Simulation summary

unsupported 6-cation-layer (001) slab cleaved from ferroelectric o-ZrO2 (Pca21), polar c axis, 2 HCl adsorbed on each surface per 27 Å² cell, surfaces labeled by the as-cut polarization | r2SCAN+rVV10 (remark: not checked against measurements; the film left that phase as it relaxed, and what it became depends on the search) | half the slab's total excess 2D stress along the 5.06 Å lattice vector (tensile positive) -1.79 N/m | excess stress per surface transverse to the 5.06 Å cell edge (positive values tensile) -1.67 N/m | magnitude of the excess shear stress per face along the 5.06 Å cell edge 0.03 N/m